Computed values

With transition-state theory on r2SCAN-D4//PBE0-D3(BJ), we obtain for the gas-phase reaction GeMe3(OEt) → GeMe3(OH) + C2H4 (remark: not checked against measurements) a log10 of the HPL rate constant k∞ in s⁻¹ at 200 °C of -14.1, a log10 of the HPL rate constant k∞ in s⁻¹ at 300 °C of -9.2 and a log10 of the HPL rate constant k∞ in s⁻¹ at 400 °C of -5.7.
Calculations on the gas-phase reaction AlCl2(NHEt) → AlCl2(NH2) + C2H4 with transition-state theory on PBE0-D3(BJ) (remark: not checked against measurements) yield a log10 of the HPL rate constant k∞ in s⁻¹ at 200 °C of -20.8, a log10 of the HPL rate constant k∞ in s⁻¹ at 300 °C of -14.8 and a log10 of the HPL rate constant k∞ in s⁻¹ at 400 °C of -10.5.
With transition-state theory on ωB97M(2)//PBE0-D3(BJ), we obtain for the gas-phase reaction SiH2I2 → SiI2 + H2 (remark: not checked against measurements) a log10 of the HPL rate constant k∞ in s⁻¹ at 200 °C of -16.6, a log10 of the HPL rate constant k∞ in s⁻¹ at 300 °C of -11.3 and a log10 of the HPL rate constant k∞ in s⁻¹ at 400 °C of -7.6.
Calculations on the gas-phase reaction Mg(OEt)2 → Mg(OH)(OEt) + C2H4 with transition-state theory on CCSD(T)//PBE0-D3(BJ) (remark: not checked against measurements) yield a log10 of the HPL rate constant k∞ in s⁻¹ at 200 °C of -15.7, a log10 of the HPL rate constant k∞ in s⁻¹ at 300 °C of -10.5 and a log10 of the HPL rate constant k∞ in s⁻¹ at 400 °C of -6.9.
With transition-state theory on CCSD(T)//PBE0-D3(BJ), we obtain for the gas-phase reaction Sc(iPr)3 → ScH(iPr)2 + propene (remark: not checked against measurements; the saddle lies below the separated products) a log10 of the HPL rate constant k∞ in s⁻¹ at 200 °C of 4.9, a log10 of the HPL rate constant k∞ in s⁻¹ at 300 °C of 6.3 and a log10 of the HPL rate constant k∞ in s⁻¹ at 400 °C of 7.3.
With transition-state theory on CCSD(T)//PBE0-D3(BJ), we obtain for the gas-phase reaction TiCl3(NEt2) → TiHCl3 + EtN=CHMe (remark: not checked against measurements; the saddle lies below the separated products) a log10 of the HPL rate constant k∞ in s⁻¹ at 200 °C of -9.4, a log10 of the HPL rate constant k∞ in s⁻¹ at 300 °C of -5.5 and a log10 of the HPL rate constant k∞ in s⁻¹ at 400 °C of -2.7.
Calculations on the gas-phase reaction Si(OtBu)4 → Si(OH)(OtBu)3 + Me2C=CH2 with transition-state theory on ωB97M(2)//PBE0-D3(BJ) (remark: not checked against measurements) yield a log10 of the HPL rate constant k∞ in s⁻¹ at 200 °C of -11.6, a log10 of the HPL rate constant k∞ in s⁻¹ at 300 °C of -7.1 and a log10 of the HPL rate constant k∞ in s⁻¹ at 400 °C of -3.8.
Calculations on the gas-phase reaction BEt3 → BHEt2 + C2H4 with transition-state theory on ωB97M-V (remark: not checked against measurements) yield a log10 of the HPL rate constant k∞ in s⁻¹ at 200 °C of -3.6, a log10 of the HPL rate constant k∞ in s⁻¹ at 300 °C of -0.7 and a log10 of the HPL rate constant k∞ in s⁻¹ at 400 °C of 1.3.
Calculations on the gas-phase reaction Be(OiPr)2 → BeH(OiPr) + Me2CO with transition-state theory on CCSD(T)//PBE0-D3(BJ) (remark: not checked against measurements; the saddle lies below the separated products) yield a log10 of the HPL rate constant k∞ in s⁻¹ at 200 °C of -5.9, a log10 of the HPL rate constant k∞ in s⁻¹ at 300 °C of -2.5 and a log10 of the HPL rate constant k∞ in s⁻¹ at 400 °C of -0.1.
Calculations on the gas-phase reaction GeH3(NMe2) → GeH2 + HNMe2 with transition-state theory on ωB97M-V//PBE0-D3(BJ) (remark: not checked against measurements) yield a log10 of the HPL rate constant k∞ in s⁻¹ at 200 °C of -11.0, a log10 of the HPL rate constant k∞ in s⁻¹ at 300 °C of -6.7 and a log10 of the HPL rate constant k∞ in s⁻¹ at 400 °C of -3.8.
With transition-state theory on ωB97M(2)//PBE0-D3(BJ), we obtain for the gas-phase reaction Hf(OMe)3(OtBu) → Hf(OH)(OMe)3 + Me2C=CH2 (remark: not checked against measurements) a log10 of the HPL rate constant k∞ in s⁻¹ at 200 °C of -14.9, a log10 of the HPL rate constant k∞ in s⁻¹ at 300 °C of -9.8 and a log10 of the HPL rate constant k∞ in s⁻¹ at 400 °C of -6.3.
With transition-state theory on PBE0-D3(BJ), we obtain for the gas-phase reaction Bi(OMe)3 → BiH(OMe)2 + HCHO (remark: not checked against measurements) a log10 of the HPL rate constant k∞ in s⁻¹ at 200 °C of -4.5, a log10 of the HPL rate constant k∞ in s⁻¹ at 300 °C of -1.4 and a log10 of the HPL rate constant k∞ in s⁻¹ at 400 °C of 0.8.
With transition-state theory on ωB97M(2)//ωB97M-V, we obtain for the gas-phase reaction GeH3Br → GeH2 + HBr (remark: not checked against measurements; the saddle lies below the separated products) a log10 of the HPL rate constant k∞ in s⁻¹ at 200 °C of -10.9, a log10 of the HPL rate constant k∞ in s⁻¹ at 300 °C of -6.5 and a log10 of the HPL rate constant k∞ in s⁻¹ at 400 °C of -3.4.
With transition-state theory on ωB97M(2)//PBE0-D3(BJ), we obtain for the gas-phase reaction VO(OtBu)3 → VO(OH)(OtBu)2 + Me2C=CH2 (remark: not checked against measurements) a log10 of the HPL rate constant k∞ in s⁻¹ at 200 °C of -10.6, a log10 of the HPL rate constant k∞ in s⁻¹ at 300 °C of -6.2 and a log10 of the HPL rate constant k∞ in s⁻¹ at 400 °C of -3.2.
With transition-state theory on ωB97M-V//PBE0-D3(BJ), we obtain for the gas-phase reaction Ta(NEt2)5 → Ta(NHEt)(NEt2)4 + C2H4 (remark: not checked against measurements) a log10 of the HPL rate constant k∞ in s⁻¹ at 200 °C of -19.1, a log10 of the HPL rate constant k∞ in s⁻¹ at 300 °C of -13.4 and a log10 of the HPL rate constant k∞ in s⁻¹ at 400 °C of -9.5.
Calculations on the gas-phase reaction TiCl3(NEtMe) → TiHCl3 + MeN=CHMe with transition-state theory on r2SCAN-D4//PBE0-D3(BJ) (remark: not checked against measurements; the saddle lies below the separated products) yield a log10 of the HPL rate constant k∞ in s⁻¹ at 200 °C of -9.9, a log10 of the HPL rate constant k∞ in s⁻¹ at 300 °C of -5.9 and a log10 of the HPL rate constant k∞ in s⁻¹ at 400 °C of -3.0.
With transition-state theory on CCSD(T)//ωB97M-V, we obtain for the gas-phase reaction BH2(nPr) → BH3 + propene (remark: not checked against measurements; the saddle lies below the separated products) a log10 of the HPL rate constant k∞ in s⁻¹ at 200 °C of 3.2, a log10 of the HPL rate constant k∞ in s⁻¹ at 300 °C of 4.9 and a log10 of the HPL rate constant k∞ in s⁻¹ at 400 °C of 6.0.
Calculations on the gas-phase reaction SiF3(NEt2) → SiHF3 + EtN=CHMe with transition-state theory on PBE0-D3(BJ) (remark: not checked against measurements) yield a log10 of the HPL rate constant k∞ in s⁻¹ at 200 °C of -18.9, a log10 of the HPL rate constant k∞ in s⁻¹ at 300 °C of -13.3 and a log10 of the HPL rate constant k∞ in s⁻¹ at 400 °C of -9.4.
Calculations on the gas-phase reaction SeH(NMe2) → Se + HNMe2 with transition-state theory on CCSD(T)//PBE0-D3(BJ) (remark: not checked against measurements; the products need a change of spin) yield a log10 of the HPL rate constant k∞ in s⁻¹ at 200 °C of -2.1, a log10 of the HPL rate constant k∞ in s⁻¹ at 300 °C of 0.6 and a log10 of the HPL rate constant k∞ in s⁻¹ at 400 °C of 2.4.
Calculations on the gas-phase reaction BiH2(OEt) → BiH2(OH) + C2H4 with transition-state theory on r2SCAN-D4//PBE0-D3(BJ) (remark: not checked against measurements) yield a log10 of the HPL rate constant k∞ in s⁻¹ at 200 °C of -11.3, a log10 of the HPL rate constant k∞ in s⁻¹ at 300 °C of -6.9 and a log10 of the HPL rate constant k∞ in s⁻¹ at 400 °C of -3.8.
With transition-state theory on ωB97M-V//PBE0-D3(BJ), we obtain for the gas-phase reaction Ti(NMe2)3(NEt2) → TiH(NMe2)3 + EtN=CHMe (remark: not checked against measurements) a log10 of the HPL rate constant k∞ in s⁻¹ at 200 °C of -7.3, a log10 of the HPL rate constant k∞ in s⁻¹ at 300 °C of -3.8 and a log10 of the HPL rate constant k∞ in s⁻¹ at 400 °C of -1.2.
Calculations on the gas-phase reaction Zn(nPr)Cl → ZnHCl + propene with transition-state theory on r2SCAN-D4//PBE0-D3(BJ) (remark: not checked against measurements) yield a log10 of the HPL rate constant k∞ in s⁻¹ at 200 °C of -8.5, a log10 of the HPL rate constant k∞ in s⁻¹ at 300 °C of -4.7 and a log10 of the HPL rate constant k∞ in s⁻¹ at 400 °C of -2.1.
With transition-state theory on PBE0-D3(BJ), we obtain for the gas-phase reaction ZrCl3(OiPr) → ZrHCl3 + Me2CO (remark: not checked against measurements; the saddle lies below the separated products; a structure keeps a stray imaginary mode) a log10 of the HPL rate constant k∞ in s⁻¹ at 200 °C of -10.5, a log10 of the HPL rate constant k∞ in s⁻¹ at 300 °C of -5.4 and a log10 of the HPL rate constant k∞ in s⁻¹ at 400 °C of -2.0.
With transition-state theory on ωB97M-V//PBE0-D3(BJ), we obtain for the gas-phase reaction Si(OH)(OtBu)3 → Si(OH)2(OtBu)2 + Me2C=CH2 (remark: not checked against measurements) a log10 of the HPL rate constant k∞ in s⁻¹ at 200 °C of -11.9, a log10 of the HPL rate constant k∞ in s⁻¹ at 300 °C of -7.3 and a log10 of the HPL rate constant k∞ in s⁻¹ at 400 °C of -4.2.
Calculations on the gas-phase reaction SbH2(NHtBu) → SbH2(NH2) + Me2C=CH2 with transition-state theory on CCSD(T)//PBE0-D3(BJ) (remark: not checked against measurements) yield a log10 of the HPL rate constant k∞ in s⁻¹ at 200 °C of -17.0, a log10 of the HPL rate constant k∞ in s⁻¹ at 300 °C of -11.6 and a log10 of the HPL rate constant k∞ in s⁻¹ at 400 °C of -7.9.
With transition-state theory on ωB97M-V//PBE0-D3(BJ), we obtain for the gas-phase reaction AlCl2(NHtBu) → AlCl2(NH2) + Me2C=CH2 (remark: not checked against measurements) a log10 of the HPL rate constant k∞ in s⁻¹ at 200 °C of -19.5, a log10 of the HPL rate constant k∞ in s⁻¹ at 300 °C of -13.6 and a log10 of the HPL rate constant k∞ in s⁻¹ at 400 °C of -9.4.
Calculations on the gas-phase reaction Mo(NtBu)2(OtBu)2 → Mo(NtBu)2(OH)(OtBu) + Me2C=CH2 with transition-state theory on ωB97M-V (remark: not checked against measurements) yield a log10 of the HPL rate constant k∞ in s⁻¹ at 200 °C of -11.3, a log10 of the HPL rate constant k∞ in s⁻¹ at 300 °C of -6.8 and a log10 of the HPL rate constant k∞ in s⁻¹ at 400 °C of -3.7.
With transition-state theory on CCSD(T)//PBE0-D3(BJ), we obtain for the gas-phase reaction CaEt2 → CaHEt + C2H4 (remark: not checked against measurements; the saddle lies below the separated products) a log10 of the HPL rate constant k∞ in s⁻¹ at 200 °C of 4.6, a log10 of the HPL rate constant k∞ in s⁻¹ at 300 °C of 6.2 and a log10 of the HPL rate constant k∞ in s⁻¹ at 400 °C of 7.3.
With transition-state theory on CCSD(T)//PBE0-D3(BJ), we obtain for the gas-phase reaction Si(vinyl)(OMe)3 → SiH(OMe)3 + C2H2 (remark: not checked against measurements) a log10 of the HPL rate constant k∞ in s⁻¹ at 200 °C of -29.8, a log10 of the HPL rate constant k∞ in s⁻¹ at 300 °C of -22.2 and a log10 of the HPL rate constant k∞ in s⁻¹ at 400 °C of -16.9.
With transition-state theory on r2SCAN-D4//PBE0-D3(BJ), we obtain for the gas-phase reaction Zn(OiPr)2 → Zn(OH)(OiPr) + propene (remark: not checked against measurements) a log10 of the HPL rate constant k∞ in s⁻¹ at 200 °C of -11.9, a log10 of the HPL rate constant k∞ in s⁻¹ at 300 °C of -7.3 and a log10 of the HPL rate constant k∞ in s⁻¹ at 400 °C of -4.1.
Calculations on the gas-phase reaction Ti(iPr)(OMe)3 → TiH(OMe)3 + propene with transition-state theory on r2SCAN-D4//PBE0-D3(BJ) (remark: not checked against measurements) yield a log10 of the HPL rate constant k∞ in s⁻¹ at 200 °C of -3.0, a log10 of the HPL rate constant k∞ in s⁻¹ at 300 °C of -0.2 and a log10 of the HPL rate constant k∞ in s⁻¹ at 400 °C of 1.8.
Calculations on the gas-phase reaction Ga(NMe2) → GaH + MeN=CH2 with transition-state theory on CCSD(T)//PBE0-D3(BJ) (remark: not checked against measurements; the saddle lies below the separated products) yield a log10 of the HPL rate constant k∞ in s⁻¹ at 200 °C of -3.1, a log10 of the HPL rate constant k∞ in s⁻¹ at 300 °C of -0.1 and a log10 of the HPL rate constant k∞ in s⁻¹ at 400 °C of 2.0.